DFT results

Within r2SCAN meta-GGA, Ba<sub>5</sub>Re<sub>3</sub>O<sub>15</sub>Cl in P6<sub>3</sub>cm (remark: without LO-TO splitting) is found to have a maximum zone-center phonon frequency (no LO-TO splitting) of 932 1/cm. In<sub>7</sub>RhGeO<sub>8</sub> in F-43m was studied in r2SCAN + SOC (remark: The undoped crystal's own electrons and holes change the coefficient by 10 μV/K or more up to 10¹⁹ per cm³ at 900 K, and the second set's often at heavier doping and lower temperature too. Those values hang on the gap, and on giving electrons and holes the same relaxation time. r2SCAN usually makes a gap too narrow. HSE06 gives these bands a gap of 1.66 eV; The holes are so heavy that they may hop rather than move in bands, which the calculation assumes), where its Seebeck coefficient S (undoped, DOS scattering, 900 K) equals -489 uV/K. CsAs4O6I in P6/mmm was studied in r2SCAN+rVV10, where its mean phonon frequency ⟨ω⟩ for Cs atoms equals 64 1/cm, its mean phonon frequency ⟨ω⟩ for As atoms equals 224 1/cm, its mean phonon frequency ⟨ω⟩ for O atoms equals 442 1/cm and its mean phonon frequency ⟨ω⟩ for I atoms equals 64 1/cm. Within HSE06 hybrid DFT, the Zn 2p3/2 photoelectron line of Mg<sub>5</sub>ZnO<sub>6</sub> in C2/m is found to have an E<sub>B</sub> measured from E<sub>VBM</sub> of 1016.50 eV.